Cl/Si(111) (1 ML, one Cl on each top Si), surface Cl atom (bonded to C of the adsorbate; 0.8 Å above the adsorbate-free surface's top heavy atom) beside reacted CF2 (turned into CClF2 (with Cl from the slab, on Si)), coverage 0.87 per nm²
functional: r2SCAN+rVV10
remark: other products may be lower
distance from surface Cl to the bonded C atom of the adsorbate: 1.76 angstrom